Simulation summary

r2SCAN+rVV10 predicts that La₅Sb₄As [I4/mmm, no. 139] has an absorptance averaged over the solar spectrum in the opaque limit of 62 %, a luminous transmittance T_lum for a 10 nm thin film of 41 %, a width of the energy range where the principal components of Re ε differ in sign of 0.00 eV and an absorptive part ε_2 of the interband dielectric function averaged from 800 to 2500 nm of 11. DFT (r2SCAN) gives DyFe₂B₂ [I4/mmm, no. 139] a modulus of rigidity of 86.7 GPa, an E-modulus of 217 GPa, a negative ratio of transverse to axial strain of 0.25, a density ρ of 8.32 g/cm³, a bulk modulus under hydrostatic loading of 132 GPa and an A^U of 2.8. r2SCAN+U predicts that V₂O₃F₃ [P1, no. 1] has an electron effective mass for density of states calculations of 5.5 m0, a conduction band effective density of states N_c at 300 K of 3.2e+20 per cm³, a separation between the lowest conduction band and the next one of the same spin of 0.36 eV, a m_dh* of 18 m0, a 300 K effective density of valence-band states N_V of 1.9e+21 per cm³ and an energy separation to the next valence band of the same spin of 0.12 eV. r2SCAN+rVV10 predicts that CaEuBr₄ [P2/m, no. 10] has an electron effective mass along b of 0.58 m0, an electron m* (∥ c) of 0.73 m0 and an electron m* (∥ a) of 1.7 m0.